Formula	Space group	Theory	Theoretical minimum direct band gap [eV]	Theoretical band gap with SOC [eV]	Mass density [g/cc]	Decomposition energy ΔEd (compound minus competing phases) [meV per atom]
La3BiO6	R-3	HSE06	3.97	3.49	6.66	59